Calculations on one HF molecule in amorphous SiO2 of low density (at one cell's lowest site, centred 2.54 Å from the nearest atom of the undisturbed glass, closest contact H to O 1.64 Å, at rest) with r2SCAN+rVV10 (remark: the glass is a bond-switching model) yield a harmonic wavenumber ν̃ of the highest-frequency guest mode in a rigid glass matrix of 3490 1/cm, a 2nd largest harmonic wavenumber of the guest species with the host immobilized of 780 1/cm, a 3rd largest harmonic wavenumber of the guest species with the host immobilized of 660 1/cm, a 4th highest guest harmonic frequency in the frozen-host approximation of 200 1/cm, a 5th highest guest harmonic frequency in the frozen-host approximation of 100 1/cm and a 6th highest guest harmonic frequency in the frozen-host approximation of 90 1/cm.

With r2SCAN+rVV10, we obtain for one CO2 molecule in amorphous hydrogenated silicon carbonitride (a-SiCN:H) containing 39 at.% hydrogen (Si36N22C28H54 model) (most stable site in a single supercell, center 2.84 Å from the nearest unperturbed host atom, shortest guest–host distance d(O–H) = 2.66 Å, static) (remark: the glass is a bond-switching model; for the intact gas, which may also react with the glass) a harmonic wavenumber ν̃ of the highest-frequency guest mode in a rigid glass matrix of 2400 1/cm, a 2nd largest harmonic wavenumber of the guest species with the host immobilized of 1350 1/cm, a 3rd largest harmonic wavenumber of the guest species with the host immobilized of 640 1/cm, a 4th highest guest harmonic frequency in the frozen-host approximation of 640 1/cm, a 5th highest guest harmonic frequency in the frozen-host approximation of 60 1/cm and a 6th highest guest harmonic frequency in the frozen-host approximation of 60 1/cm.

With r2SCAN+rVV10, we obtain for one CH4 molecule in amorphous silicon oxycarbide with 9% C and no H (modelled as Si42C10O64) (at one cell's bottleneck, in a ring of 7 Si and 7 O atoms, centred 2.31 Å from the nearest atom of the undisturbed glass, closest contact H to O 2.12 Å, at the transition state) (remark: the glass is a bond-switching model) a 13th highest guest harmonic frequency in the frozen-host approximation of 340 1/cm and a 14th highest guest harmonic frequency in the frozen-host approximation of 270 1/cm.

With r2SCAN+rVV10, we obtain for one Kr atom in hydrogenated silicon nitride glass (SiN:H, H atomic fraction 20%) represented by Si44N62H26 (TS, bottleneck of a single cell, ring of 6 Si + 6 N, center 0.92 Å from nearest unperturbed host atom, min. contact Kr–H 2.26 Å) (remark: the glass is a bond-switching model) a harmonic wavenumber ν̃ of the highest-frequency guest mode in a rigid glass matrix of 240 1/cm and a 2nd largest harmonic wavenumber of the guest species with the host immobilized of 200 1/cm.

With r2SCAN+rVV10, we obtain for one HF molecule in hydrogenated a-Si containing 10 atomic percent hydrogen (represented by H12Si108) (at one cell's bottleneck, in a ring of 10 Si atoms, centred 2.02 Å from the nearest atom of the undisturbed glass, closest contact H to Si 2.22 Å, at the transition state) (remark: a learned potential made the glass; bonds of the glass change; for the intact gas, which may also react with the glass; another electronic state may be lower; one of the path's saddles is unconfirmed, so the barrier may be too low) a harmonic wavenumber ν̃ of the highest-frequency guest mode in a rigid glass matrix of 3090 1/cm, a 2nd largest harmonic wavenumber of the guest species with the host immobilized of 430 1/cm, a 3rd largest harmonic wavenumber of the guest species with the host immobilized of 290 1/cm, a 4th highest guest harmonic frequency in the frozen-host approximation of 200 1/cm and a 5th highest guest harmonic frequency in the frozen-host approximation of 160 1/cm.

Calculations on one Kr atom in Si32P4O74 supercell representing PSG with Si/P = 8 (most stable site in a single supercell, center 2.78 Å from the nearest unperturbed host atom, shortest guest–host distance d(Kr–O) = 2.93 Å, static) with r2SCAN+rVV10 (remark: the glass is a bond-switching model) yield a harmonic wavenumber ν̃ of the highest-frequency guest mode in a rigid glass matrix of 110 1/cm, a 2nd largest harmonic wavenumber of the guest species with the host immobilized of 80 1/cm and a 3rd largest harmonic wavenumber of the guest species with the host immobilized of 40 1/cm.

Calculations on one CH4 molecule in organosilicate glass (SiCOH) with 25% of the bridging O atoms replaced by CH2 (Si32C16O48H32 supercell) (at the transition state in the bottleneck of one cell, centered 1.63 Å from the nearest atom of the unperturbed glass, shortest contact H···H 1.97 Å) with r2SCAN+rVV10 (remark: the glass is a bond-switching model; one of the path's saddles is unconfirmed, so the barrier may be too low) yield a 7th highest guest harmonic frequency in the frozen-host approximation of 1340 1/cm, a 8th highest guest harmonic frequency in the frozen-host approximation of 1330 1/cm, a 9th highest guest harmonic frequency in the frozen-host approximation of 1320 1/cm, a 10th highest guest harmonic frequency in the frozen-host approximation of 420 1/cm, a 11th highest guest harmonic frequency in the frozen-host approximation of 300 1/cm and a 12th highest guest harmonic frequency in the frozen-host approximation of 280 1/cm.

With r2SCAN+rVV10, we obtain for one CO2 molecule in hydrogenated amorphous carbon with 36 atomic percent hydrogen (simulated as C96H54) (most stable site in a single supercell, center 2.8 Å from the nearest unperturbed host atom, shortest guest–host distance d(O–H) = 2.45 Å, static) (remark: the glass is a bond-switching model; for the intact gas, which may also react with the glass) a harmonic wavenumber ν̃ of the highest-frequency guest mode in a rigid glass matrix of 2400 1/cm, a 2nd largest harmonic wavenumber of the guest species with the host immobilized of 1350 1/cm, a 3rd largest harmonic wavenumber of the guest species with the host immobilized of 630 1/cm, a 4th highest guest harmonic frequency in the frozen-host approximation of 630 1/cm, a 5th highest guest harmonic frequency in the frozen-host approximation of 110 1/cm and a 6th highest guest harmonic frequency in the frozen-host approximation of 80 1/cm.

With r2SCAN+rVV10, we obtain for one NH3 molecule in Si4O5N2 in non-crystalline form (most stable site in a single supercell, center 2.43 Å from the nearest unperturbed host atom, shortest guest–host distance d(N–Si) = 1.84 Å, static) (remark: a learned potential made the glass; bonds of the glass change) a 7th highest guest harmonic frequency in the frozen-host approximation of 870 1/cm, a 8th highest guest harmonic frequency in the frozen-host approximation of 810 1/cm, a 9th highest guest harmonic frequency in the frozen-host approximation of 570 1/cm, a 10th highest guest harmonic frequency in the frozen-host approximation of 250 1/cm, a 11th highest guest harmonic frequency in the frozen-host approximation of 230 1/cm and a 12th highest guest harmonic frequency in the frozen-host approximation of 170 1/cm.

With r2SCAN+rVV10, we obtain for one Ar atom in TiO2 in non-crystalline form (guest at the saddle point in one glass model's migration bottleneck, inside a ring with 5 Ti and 5 O members, centred 1.62 Å from the nearest atom before gas insertion, tightest contact Ar to O 2.44 Å) (remark: a learned potential made the glass; bonds of the glass change) a harmonic wavenumber ν̃ of the highest-frequency guest mode in a rigid glass matrix of 320 1/cm and a 2nd largest harmonic wavenumber of the guest species with the host immobilized of 240 1/cm.

Calculations on one H2O molecule in Si27C18O45H54 model of porous organosilicate glass (SiCOH) with two methyls for every three silicon atoms (at the transition state in the bottleneck of one cell, centered 1.65 Å from the nearest atom of the unperturbed glass, shortest contact H···H 2.36 Å) with r2SCAN+rVV10 (remark: the glass is a bond-switching model; a lower path may be missing) yield a 7th highest guest harmonic frequency in the frozen-host approximation of 130 1/cm and a 8th highest guest harmonic frequency in the frozen-host approximation of 60 1/cm.

With r2SCAN+rVV10, we obtain for one Kr atom in amorphous hydrogenated silicon carbonitride (a-SiCN:H) containing 21 at.% hydrogen (Si46N32C26H28 model) (most stable site in a single supercell, center 2.54 Å from the nearest unperturbed host atom, shortest guest–host distance d(Kr–H) = 2.60 Å, static) (remark: the glass is a bond-switching model) a harmonic wavenumber ν̃ of the highest-frequency guest mode in a rigid glass matrix of 70 1/cm, a 2nd largest harmonic wavenumber of the guest species with the host immobilized of 50 1/cm and a 3rd largest harmonic wavenumber of the guest species with the host immobilized of 30 1/cm.